Calculated properties

Compound  Symmetry  Method  Remark  ΔH_mix relative to Ga2AlN3 (Pm) and Ga2AlAs3 (Pm) [meV atom⁻¹]
Ga2AlAsN2  Pm  PW91  doubtful: it includes the strain energy of another functional's geometry  297.3